Ni single atom on defective free-standing 1H-WSe2 monolayer with one missing W atom by HSE06+rVV10 on r2SCAN+rVV10 geometries (remark: the same calculation in r2SCAN+rVV10 missed its lab check; the saddle is unconfirmed) => saddle-point energy for permeation relative to the free atom -6.13 eV, energy difference between the penetration transition state and an adatom on the pristine sheet, positive if the transition state is higher -4.34 eV
one Cr atom on suspended single-layer 1H-MoS2 with one O substituting for S on the upper side by RPBE on r2SCAN+rVV10 geometries (remark: the same calculation in r2SCAN+rVV10 missed its lab check; the path crosses beside the opening) => saddle-point energy for permeation relative to the free atom 1.78 eV, energy difference between the penetration transition state and an adatom on the pristine sheet, positive if the transition state is higher 2.62 eV
Mo adatom on free-standing single-layer 1T-PtSe2 with a V_Pt monovacancy by HSE06+rVV10 on r2SCAN+rVV10 geometries (remark: the same calculation in r2SCAN+rVV10 missed its lab check) => saddle-point energy for permeation relative to the free atom -2.79 eV, energy difference between the penetration transition state and an adatom on the pristine sheet, positive if the transition state is higher -1.22 eV
single Ga atom on freestanding 1T-SnS2 monolayer with two S vacancies at nearest sites on opposite faces by HSE06+rVV10 on r2SCAN+rVV10 geometries (remark: the same calculation in r2SCAN+rVV10 missed its lab check; may not be converged) => saddle-point energy for permeation relative to the free atom -1.67 eV, energy difference between the penetration transition state and an adatom on the pristine sheet, positive if the transition state is higher 0.53 eV